Simulation summary

Al-terminated Os2Al3-type Ru2Al3(001) with a flat, clean surface, cut with its top layer 1.26 Å above the next (Ru) layer, primitive surface cell; LAK + Boltzmann transport (remark: the same calculation in r2SCAN missed its lab check on pure metals); 1 - p (0 for a specular surface) 0.003; (ρ_film − ρ_0)·t/2 for a thick film with two identical surfaces 0.05 μΩ cm nm; 1 - p, unrelaxed (0 for a specular surface) 0.002; thickness-normalized surface resistivity contribution, Δρ·t per surface, thick film, hypothetical perfectly diffuse surface 17.52 μΩ cm nm
hcp Ru(10-12) with a flat, clean surface, cut with its top layer 0.53 Å above the next, primitive surface cell; PBEsol + Boltzmann transport (remark: the same calculation in r2SCAN missed its lab check); 1 - p (0 for a specular surface) 0.764; Δρ·d per surface, thick-film limit, averaged over current directions 7.63 μΩ cm nm; Δρ·d per surface, thick-film limit, I ∥ [1-210] 3.86 μΩ cm nm; Δρ·d per surface, thick-film limit, I ∥ [10-1-1] 11.39 μΩ cm nm; 1 - p, unrelaxed (0 for a specular surface) 0.711; thickness-normalized surface resistivity contribution, Δρ·t per surface, thick film, hypothetical perfectly diffuse surface 9.98 μΩ cm nm
RhAl(110) surface, CsCl prototype, beneath a thin Al2O3 film quenched from the melt, layer coverage 50 nm⁻², mean over 2 configurations, surface supercell area 100 Å²; PBEsol + Boltzmann transport (remark: the same calculation in r2SCAN missed its lab check on pure metals; a learned potential made the layer; a wider cell would probably scatter more); 1 - p (0 for a specular surface) 0.371; Δρ·d per surface, thick-film limit, averaged over current directions 10.27 μΩ cm nm; Δρ·d per surface, thick-film limit, I ∥ [001] 12.39 μΩ cm nm; Δρ·d per surface, thick-film limit, I ∥ [1-10] 8.12 μΩ cm nm
CsCl-structure NiAl(100) (Al-terminated) with one F_ads per cell, 131 Å² surface supercell; r2SCAN + Boltzmann transport (remark: this method missed its lab check on pure metals); 1 - p (0 for a specular surface) 0.062; (ρ_film − ρ_0)·t/2 for a thick film with two identical surfaces 0.71 μΩ cm nm; diffuse scattering cross-section per defect, σ_diff 5.2 Å²; Δ(ρt) relative to the clean surface, per defect per nm² 0.59 μΩ cm nm
fcc Ir(100) roughened by a half-monolayer strip of its own atoms between two straight steps, terraces ~13.6 Å wide, 74 Å² lateral cell; PBEsol + SOC + Boltzmann transport (remark: the same calculation in r2SCAN missed its lab check); 1 - p (0 for a specular surface) 0.554; Δρ·d per surface, thick-film limit, averaged over current directions 4.26 μΩ cm nm; excess resistivity–thickness product per surface in the thick-film limit, with current along the [011] step edges 3.36 μΩ cm nm; Δρ_⊥·t per surface in the large-thickness limit (current across the steps, along [01-1]) 5.17 μΩ cm nm
CsCl-type RuAl(110) with an ordered adlayer of one H atom per primitive surface cell, primitive surface cell; LAK + Boltzmann transport (remark: the same calculation in r2SCAN missed its lab check on pure metals; the layer's order was imposed; the layer has no moiré or disorder to scatter from); 1 - p (0 for a specular surface) 0.426; Δρ·d per surface, thick-film limit, averaged over current directions 4.66 μΩ cm nm; Δρ·d per surface, thick-film limit, I ∥ [001] 0.38 μΩ cm nm; Δρ·d per surface, thick-film limit, I ∥ [1-10] 9.02 μΩ cm nm
bcc Mo(110) roughened by 0.75 monolayer of its own atoms on random lattice sites, averaged over 2 configurations, surface cell area 112 Å²; r2SCAN + Boltzmann transport (remark: this method missed its lab check); 1 - p (0 for a specular surface) 0.672; Δρ·d per surface, thick-film limit, averaged over current directions 7.09 μΩ cm nm; Δρ·d per surface, thick-film limit, I ∥ [001] 8.41 μΩ cm nm; Δρ·d per surface, thick-film limit, I ∥ [1-10] 5.76 μΩ cm nm
Y-terminated CrB-type YSi(010) with a flat, clean surface, cut with its top layer 0.68 Å above the next (Si) layer, primitive surface cell; PBEsol + Boltzmann transport (remark: the same calculation in r2SCAN missed its lab check on pure metals); 1 - p (0 for a specular surface) 0.073; Δρ·d per surface, thick-film limit, averaged over current directions 3.76 μΩ cm nm; Δρ·d per surface, thick-film limit, I ∥ [001] 1.39 μΩ cm nm; Δρ·d per surface, thick-film limit, I ∥ [100] 6.13 μΩ cm nm; 1 - p, unrelaxed (0 for a specular surface) 0.071; thickness-normalized surface resistivity contribution, Δρ·t per surface, thick film, hypothetical perfectly diffuse surface 51.20 μΩ cm nm
fcc Rh(111) under a monolayer of hexagonal BN, 100 Å² surface supercell; PBEsol + Boltzmann transport (remark: the same calculation in r2SCAN missed its lab check); 1 - p (0 for a specular surface) 0.632; (ρ_film − ρ_0)·t/2 for a thick film with two identical surfaces 3.30 μΩ cm nm
D019 Al3Y(0001) with 8.0 O atoms per nm², deposited at random and annealed, mean of 2 samples, 137 Å² surface cell; PBEsol + Boltzmann transport (remark: the same calculation in r2SCAN missed its lab check on pure metals); 1 - p (0 for a specular surface) 0.722; (ρ_film − ρ_0)·t/2 for a thick film with two identical surfaces 44.00 μΩ cm nm
MnP-type PdSi(010) with random on-lattice roughness from 0.5 ML of self-adatoms, averaged over 2 configurations, surface cell area 137 Å²; LAK + Boltzmann transport (remark: the same calculation in r2SCAN missed its lab check on pure metals); 1 - p (0 for a specular surface) 0.904; Δρ·d per surface, thick-film limit, averaged over current directions 20.48 μΩ cm nm; Δρ·d per surface, thick-film limit, I ∥ [100] 16.07 μΩ cm nm; Δρ·d per surface, thick-film limit, I ∥ [001] 24.89 μΩ cm nm
bcc W(110) under a monolayer of hexagonal BN, 114 Å² surface supercell; LAK + Boltzmann transport (remark: the same calculation in r2SCAN missed its lab check); 1 - p (0 for a specular surface) 0.029; Δρ·d per surface, thick-film limit, averaged over current directions 0.48 μΩ cm nm; Δρ·d per surface, thick-film limit, I ∥ [001] 0.43 μΩ cm nm; Δρ·d per surface, thick-film limit, I ∥ [1-10] 0.53 μΩ cm nm
Si-terminated R-3m CaSi2(10-11) with a flat, clean surface, cut with its top layer 1.02 Å above the next (Si) layer, primitive surface cell; LAK + Boltzmann transport (remark: the same calculation in r2SCAN missed its lab check on pure metals); 1 - p (0 for a specular surface) 0.329; Δρ·d per surface, thick-film limit, averaged over current directions 37.81 μΩ cm nm; Δρ·d per surface, thick-film limit, I ∥ [1-210] 46.37 μΩ cm nm; Δρ·d per surface, thick-film limit, I ∥ [10-1-2] 29.34 μΩ cm nm; 1 - p, unrelaxed (0 for a specular surface) 0.253; thickness-normalized surface resistivity contribution, Δρ·t per surface, thick film, hypothetical perfectly diffuse surface 114.85 μΩ cm nm
Al-terminated CsCl-type NiAl(100) under a thin melt-quenched Al2O3 layer, layer of 50 atoms per nm², mean of 2 samples, 131 Å² surface cell; r2SCAN + Boltzmann transport (remark: this method missed its lab check on pure metals; a learned potential made the layer); 1 - p (0 for a specular surface) 0.675; (ρ_film − ρ_0)·t/2 for a thick film with two identical surfaces 7.67 μΩ cm nm
Al-terminated θ-CuAl2(110) with a flat, clean surface, termination with the outermost layer 0.77 Å above the (Cu) layer beneath it, primitive surface unit cell; r2SCAN + Boltzmann transport (remark: this method missed its lab check on pure metals); 1 - p (0 for a specular surface) 0.248; Δρ·d per surface, thick-film limit, averaged over current directions 3.25 μΩ cm nm; Δρ·d per surface, thick-film limit, I ∥ [001] 2.19 μΩ cm nm; Δρ·d per surface, thick-film limit, I ∥ [1-10] 4.31 μΩ cm nm; 1 - p, unrelaxed (0 for a specular surface) 0.340; thickness-normalized surface resistivity contribution, Δρ·t per surface, thick film, hypothetical perfectly diffuse surface 13.10 μΩ cm nm
fluorite AuAl2(110) under a thin melt-quenched TiN layer, layer coverage 44 nm⁻², mean over 2 configurations, surface supercell area 153 Å²; LAK + Boltzmann transport (remark: the same calculation in r2SCAN missed its lab check on pure metals; a learned potential made the layer; the bare face reconstructs in this cell; so thin a layer can crystallize, which makes the result depend on the cell); 1 - p (0 for a specular surface) 0.927; Δρ·d per surface, thick-film limit, averaged over current directions 16.47 μΩ cm nm; Δρ·d per surface, thick-film limit, I ∥ [1-10] 16.65 μΩ cm nm; Δρ·d per surface, thick-film limit, I ∥ [001] 16.30 μΩ cm nm
CoSi2(111) (CaF2 structure type, Si termination) + 1 adsorbed Co atom per surface unit of the calculation, termination with the outermost layer 0.77 Å above the (Co) layer beneath it, 147 Å² surface supercell; LAK + Boltzmann transport (remark: the same calculation in r2SCAN missed its lab check on pure metals; a lower electronic state was found but not used); 1 - p (0 for a specular surface) 0.624; (ρ_film − ρ_0)·t/2 for a thick film with two identical surfaces 11.89 μΩ cm nm; diffuse scattering cross-section per defect, σ_diff 47.9 Å²; Δ(ρt) relative to the clean surface, per defect per nm² 9.13 μΩ cm nm
CsCl-type RhAl(110) roughened by 0.5 monolayer of its own atoms on random lattice sites, mean of 2 samples, 100 Å² surface cell; LAK + Boltzmann transport (remark: the same calculation in r2SCAN missed its lab check on pure metals; a wider cell would probably scatter more); 1 - p (0 for a specular surface) 0.549; Δρ·d per surface, thick-film limit, averaged over current directions 16.07 μΩ cm nm; Δρ·d per surface, thick-film limit, I ∥ [001] 21.54 μΩ cm nm; Δρ·d per surface, thick-film limit, I ∥ [1-10] 10.55 μΩ cm nm
bcc W(110) surface with randomly deposited O at a coverage of 7.9 atoms/nm² after annealing, averaged over 2 configurations, surface cell area 114 Å²; PBEsol + Boltzmann transport (remark: the same calculation in r2SCAN missed its lab check); 1 - p (0 for a specular surface) 0.610; Δρ·d per surface, thick-film limit, averaged over current directions 8.19 μΩ cm nm; Δρ·d per surface, thick-film limit, I ∥ [001] 10.48 μΩ cm nm; Δρ·d per surface, thick-film limit, I ∥ [1-10] 5.89 μΩ cm nm
Ni-terminated δ-Ni2Si(100) with a flat, clean surface, termination with the outermost layer 0.19 Å above the (Si) layer beneath it, primitive surface unit cell; r2SCAN + Boltzmann transport (remark: this method missed its lab check on pure metals); 1 - p (0 for a specular surface) 0.551; Δρ·d per surface, thick-film limit, averaged over current directions 12.10 μΩ cm nm; Δρ·d per surface, thick-film limit, I ∥ [010] 10.85 μΩ cm nm; Δρ·d per surface, thick-film limit, I ∥ [001] 13.35 μΩ cm nm; 1 - p, unrelaxed (0 for a specular surface) 0.521; thickness-normalized surface resistivity contribution, Δρ·t per surface, thick film, hypothetical perfectly diffuse surface 21.97 μΩ cm nm
C54 TiSi2(001) with one adsorbed C atom per cell, 157 Å² surface cell, with a the shortest axis and c the longest; r2SCAN + Boltzmann transport (remark: this method missed its lab check on pure metals; the bare face reconstructs in this cell); 1 - p (0 for a specular surface) 0.485; Δρ·d per surface, thick-film limit, averaged over current directions 7.97 μΩ cm nm; Δρ·d per surface, thick-film limit, I ∥ [100] 7.97 μΩ cm nm; Δρ·d per surface, thick-film limit, I ∥ [010] 7.96 μΩ cm nm; diffuse scattering cross-section per defect, σ_diff 34.9 Å²; Δ(ρt) relative to the clean surface, per defect per nm² 5.74 μΩ cm nm
Si-terminated fluorite CoSi2(111) under a thin melt-quenched SiC layer, overlayer: 44 atoms/nm², samples averaged: 2, as-cut height of top layer over next (Co) layer: 0.77 Å, surface cell: 147 Å²; PBEsol + Boltzmann transport (remark: the same calculation in r2SCAN missed its lab check on pure metals; a learned potential made the layer); 1 - p (0 for a specular surface) 0.843; (ρ_film − ρ_0)·t/2 for a thick film with two identical surfaces 15.66 μΩ cm nm
clean, flat (10-10) facet of Fe2P-structured Pd2Si with Pd termination, termination with the outermost layer 0.34 Å above the (Si) layer beneath it, primitive surface unit cell; LAK + Boltzmann transport (remark: the same calculation in r2SCAN missed its lab check on pure metals); 1 - p (0 for a specular surface) 0.384; Δρ·d per surface, thick-film limit, averaged over current directions 11.64 μΩ cm nm; Δρ·d per surface, thick-film limit, I ∥ [0001] 6.08 μΩ cm nm; Δρ·d per surface, thick-film limit, I ∥ [1-210] 17.12 μΩ cm nm; 1 - p, unrelaxed (0 for a specular surface) 0.369; thickness-normalized surface resistivity contribution, Δρ·t per surface, thick film, hypothetical perfectly diffuse surface 30.28 μΩ cm nm
D022 Al3Ti(112) with a flat, clean surface, primitive surface cell; r2SCAN + Boltzmann transport (remark: this method missed its lab check on pure metals); 1 - p (0 for a specular surface) 0.671; Δρ·d per surface, thick-film limit, averaged over current directions 16.94 μΩ cm nm; Δρ·d per surface, thick-film limit, I ∥ [11-1] 17.68 μΩ cm nm; Δρ·d per surface, thick-film limit, I ∥ [1-10] 16.15 μΩ cm nm; 1 - p, unrelaxed (0 for a specular surface) 0.655; thickness-normalized surface resistivity contribution, Δρ·t per surface, thick film, hypothetical perfectly diffuse surface 25.25 μΩ cm nm
clean, flat (001) facet of MnP-structured IrSi with Si termination, termination with the outermost layer 0.79 Å above the (Si) layer beneath it, primitive surface unit cell; PBEsol + Boltzmann transport (remark: the same calculation in r2SCAN missed its lab check on pure metals); 1 - p (0 for a specular surface) 0.551; Δρ·d per surface, thick-film limit, averaged over current directions 43.17 μΩ cm nm; Δρ·d per surface, thick-film limit, I ∥ [010] 0.44 μΩ cm nm; Δρ·d per surface, thick-film limit, I ∥ [100] 86.20 μΩ cm nm; 1 - p, unrelaxed (0 for a specular surface) 0.579; thickness-normalized surface resistivity contribution, Δρ·t per surface, thick film, hypothetical perfectly diffuse surface 78.31 μΩ cm nm
atomically rough fcc Cu(110) (Cu adatoms on random lattice sites, θ = 0.5 ML), averaged over 2 configurations, surface cell area 108 Å²; LAK + Boltzmann transport (remark: the same calculation in r2SCAN missed its lab check); 1 - p (0 for a specular surface) 0.334; Δρ·d per surface, thick-film limit, averaged over current directions 4.41 μΩ cm nm; Δρ·d per surface, thick-film limit, I ∥ [1-10] 4.25 μΩ cm nm; Δρ·d per surface, thick-film limit, I ∥ [001] 4.57 μΩ cm nm
NiSi (010) face, MnP-type, carrying 7.9 deposited oxygen atoms per square nanometre, put down at random and annealed, averaged over 2 configurations, surface cell area 114 Å²; PBEsol + Boltzmann transport (remark: the same calculation in r2SCAN missed its lab check on pure metals); 1 - p (0 for a specular surface) 0.803; Δρ·d per surface, thick-film limit, averaged over current directions 17.46 μΩ cm nm; Δρ·d per surface, thick-film limit, I ∥ [100] 13.81 μΩ cm nm; Δρ·d per surface, thick-film limit, I ∥ [001] 21.11 μΩ cm nm
Pd/Si-terminated Fe2P-type Pd2Si(0001) under a thin melt-quenched Al2O3 layer, layer of 52 atoms per nm², mean of 2 samples, cut with its top layer 1.75 Å above the next (Pd/Si) layer, termination variant 1, 145 Å² surface cell; LAK + Boltzmann transport (remark: the same calculation in r2SCAN missed its lab check on pure metals; a learned potential made the layer); 1 - p (0 for a specular surface) 0.604; (ρ_film − ρ_0)·t/2 for a thick film with two identical surfaces 29.03 μΩ cm nm
L12 Al3Li(111) with a flat, clean surface, primitive in-plane cell; LAK + Boltzmann transport (remark: the same calculation in r2SCAN missed its lab check on pure metals); 1 - p (0 for a specular surface) 0.686; (ρ_film − ρ_0)·t/2 for a thick film with two identical surfaces 10.12 μΩ cm nm; 1 - p, unrelaxed (0 for a specular surface) 0.684; thickness-normalized surface resistivity contribution, Δρ·t per surface, thick film, hypothetical perfectly diffuse surface 14.74 μΩ cm nm
CsCl-type IrAl(110) roughened by a half-monolayer strip of its own atoms between two straight steps, terraces ~12.7 Å wide, 76 Å² lateral cell; PBEsol + SOC + Boltzmann transport (remark: the same calculation in r2SCAN missed its lab check on pure metals); 1 - p (0 for a specular surface) 0.394; Δρ·d per surface, thick-film limit, averaged over current directions 17.11 μΩ cm nm; excess resistivity–thickness product per surface in the thick-film limit, with current along the [001] step edges 10.96 μΩ cm nm; Δρ_⊥·t per surface in the large-thickness limit (current across the steps, along [1-10]) 22.99 μΩ cm nm
NiSi2(111) (CaF2 structure type, Si termination) + 1 adsorbed Al atom per surface unit of the calculation, termination with the outermost layer 0.78 Å above the (Ni) layer beneath it, 151 Å² surface supercell; r2SCAN + Boltzmann transport (remark: this method missed its lab check on pure metals); 1 - p (0 for a specular surface) 0.557; (ρ_film − ρ_0)·t/2 for a thick film with two identical surfaces 16.90 μΩ cm nm; diffuse scattering cross-section per defect, σ_diff 9.3 Å²; Δ(ρt) relative to the clean surface, per defect per nm² 2.83 μΩ cm nm
pristine, atomically flat Rh(322) surface of fcc Rh, primitive in-plane cell; LAK + Boltzmann transport (remark: the same calculation in r2SCAN missed its lab check); 1 - p (0 for a specular surface) 0.833; Δρ·d per surface, thick-film limit, averaged over current directions 4.52 μΩ cm nm; Δρ·d per surface, thick-film limit, I ∥ [01-1] 4.03 μΩ cm nm; Δρ·d per surface, thick-film limit, I ∥ [4-3-3] 5.00 μΩ cm nm; 1 - p, unrelaxed (0 for a specular surface) 0.804; thickness-normalized surface resistivity contribution, Δρ·t per surface, thick film, hypothetical perfectly diffuse surface 5.42 μΩ cm nm